Calculated properties

Q: What does DFT (PBEsol) give for monoclinic Ge₂OF₅ in C2/m (remark: doubtful)?
A: The harmonic average of the effective mass of holes over crystal directions is 2.124 m₀.

Q: What does GLLB-SC give for tetragonal TiZrS₄ in P4/nbm (remark: doubtful)?
A: The harmonic average of the effective mass of holes over crystal directions is 1.635 m₀.

Task: estimate the DFT (PBEsol) result for a freestanding sheet of CdSnSe₂ (+1.5% uniaxial strain along the shortest lattice vector).
Answer: harmonic average of the effective mass of holes over crystal directions 0.675 m₀, strain energy per atom 0.835 meV atom⁻¹ and uniaxial stress as force per unit width (positive for tension) 0.376 N/m

Q: What does DFT (PBEsol) give for In5Sc3N8 in P-42m (remark: doubtful)?
A: The harmonic average of the effective mass of holes over crystal directions is 1.243 m₀.

Task: estimate the DFT (PBE) result for ScInGaN3 in Cm (remark: doubtful).
Answer: harmonic average of the effective mass of holes over crystal directions 0.517 m₀

Task: estimate the revPBE result for trigonal Zn₂STe in P3m1 (-2.25% equibiaxial strain in (11-20)).
Answer: harmonic average of the effective mass of holes over crystal directions 0.284 m₀

Q: What does SCAN give for rhombohedral NbKO₃ in R3m (biaxially strained by +2% in the (0001) plane, cell otherwise fixed) (remark: doubtful)?
A: The harmonic average of the effective mass of holes over crystal directions is 1.702 m₀.

Task: estimate the DFT (PBEsol) result for rhombohedral BaB₂ZrO₆ in R-3 (-2% equibiaxial strain in (0001)) (remark: doubtful).
Answer: harmonic average of the effective mass of holes over crystal directions 8.990 m₀